Calculated properties

HfPt<sub>2</sub>O<sub>6</sub> (P-31m), (10-11) face, slab thickness = 12.5 Å; r²SCAN+D3(BJ); electron affinity χ: 5.68 eV